DFT-PBE predicts that Cu2TlSe2 (space group I4/mmm, No. 139) (-2.4% biaxial strain in the (100) plane) has a density of states N(E) averaged over approximately EF ± 0.2 eV of 0.509 states/eV per atom, an E_strain of 5.602 meV per atom and a mean in-plane stress σ∥ (positive = tensile) of -1.743 GPa.
HSE06@PBE predicts that SiO2 (space group Ima2, No. 46) (at 8 GPa) has a calculated bandgap of 7.67 eV. As measured, SiO2 (quartz, P3121) at ambient pressure has a band gap of 9.0 eV (approximate).
PBE+D3(BJ) predicts that WMo3S4Se4 (space group P3m1, No. 156) (-1% biaxial strain in the (0001) plane) has a conduction-band effective mass of 0.55 m_0.
DFT (LDA) predicts that Ta2O5 (space group Cmmm, No. 65) (+1.6% biaxial strain in the (001) plane) has a hole eff. mass (directional harmonic avg.) of 2.159 m_0 and a mean in-plane stress σ∥ (positive = tensile) of 9.145 GPa.
WC gives L12-ordered Au3Cu (+2% uniaxial strain along [001]) a density of states N(E) averaged over approximately EF ± 0.2 eV of 0.324 states/eV per atom and a mean magnitude of the group velocity on the Fermi surface of 8.311 10⁵ m/s.
GW (G₀W₀@PBE) gives tetragonal PbTiO3 (+2% biaxial strain in the (001) plane) a calculated bandgap of 3.32 eV.
DFT-PBE gives Cu2CdSnO4 (space group C2/m, No. 12) (-0.75% biaxial strain in the (001) plane) an E_strain of 1.268 meV per atom and a mean in-plane stress σ∥ (positive = tensile) of -1.601 GPa.
DFT-PBE predicts that spinel ZnIn2O4 (space group Fd-3m) has a mean atomic volume of 13.2 Å³/atom.